Task: estimate the r2SCAN with HSE06's shift result for amorphous La55Hf28Ti17 oxide (remark: a learned potential made the glass).
Answer: theoretical band gap energy by the Tauc method 4.73 eV and RI at 633 nm 2.094

Q: What does r²SCAN give for amorphous GeO₂-ZnO-SnO₂-SiO₂ (29 mol% ZnO, 24 mol% SnO₂ and 17 mol% SiO₂, balance GeO₂) (remark: a learned potential made the glass)?
A: The total dielectric constant (electronic + ionic) is 9.73.